## ordered Cd0.5Hg0.5As2 [F222, No. 22]
PET-OMat-S (machine-learned potential) results
mixing energy relative to CdAs2 and HgAs2 in the I4122 structure: 4.222 meV atom⁻¹

## ordered Cd0.25Hg0.75As2 [C222, No. 21]
vdW-DF3-opt2 results
remark: doubtful: it includes the strain energy of another functional's geometry
mixing energy relative to CdAs2 and HgAs2 in the I4122 structure: 3.356 meV atom⁻¹